[r2SCAN] Cu2Sc3Zn3 (P-62m, no. 189): interband contribution to ε_2 at 0.5 eV = 91, interband contribution to ε_2 at 0.75 eV = 57, interband contribution to ε_2 at 1 eV = 32, interband contribution to ε_2 at 1.25 eV = 16, interband contribution to ε_2 at 1.5 eV = 19, interband contribution to ε_2 at 2 eV = 15
[r2SCAN] ZrTiN2 (P4/mmm): interband contribution to ε_2 at 3 eV = 2.0, interband contribution to ε_2 at 5 eV = 6.5
[r2SCAN+rVV10] MgSb3 (Cmcm, no. 63): interband contribution to ε_2 at 0.5 eV = 42, interband contribution to ε_2 at 0.75 eV = 23, interband contribution to ε_2 at 1 eV = 21, interband contribution to ε_2 at 1.25 eV = 31, interband contribution to ε_2 at 1.5 eV = 40, interband contribution to ε_2 at 2 eV = 26
[r2SCAN] Au2MgScSi2 (P-6m2, no. 187): interband contribution to ε_2 at 3 eV = 18, interband contribution to ε_2 at 5 eV = 8.5
[r2SCAN] Ag8Ga3 (C2/m, no. 12): interband contribution to ε_2 at 0.5 eV = 92, interband contribution to ε_2 at 0.75 eV = 47, interband contribution to ε_2 at 1 eV = 29, interband contribution to ε_2 at 1.25 eV = 20, interband contribution to ε_2 at 1.5 eV = 17, interband contribution to ε_2 at 2 eV = 13
[r2SCAN] AlNTi2 (R-3m, no. 166): interband contribution to ε_2 at 0.5 eV = 38, interband contribution to ε_2 at 0.75 eV = 36, interband contribution to ε_2 at 1 eV = 30, interband contribution to ε_2 at 1.25 eV = 27, interband contribution to ε_2 at 1.5 eV = 23, interband contribution to ε_2 at 2 eV = 19
[r2SCAN] Au3Pd2Pt2 (C2/m, no. 12): interband contribution to ε_2 at 0.5 eV = 100, interband contribution to ε_2 at 0.75 eV = 101, interband contribution to ε_2 at 1 eV = 60, interband contribution to ε_2 at 1.25 eV = 40, interband contribution to ε_2 at 1.5 eV = 28, interband contribution to ε_2 at 2 eV = 18
[r2SCAN] Ga3Y (R-3m, no. 166): interband contribution to ε_2 at 0.5 eV = 78, interband contribution to ε_2 at 0.75 eV = 69, interband contribution to ε_2 at 1 eV = 53, interband contribution to ε_2 at 1.25 eV = 46, interband contribution to ε_2 at 1.5 eV = 49, interband contribution to ε_2 at 2 eV = 34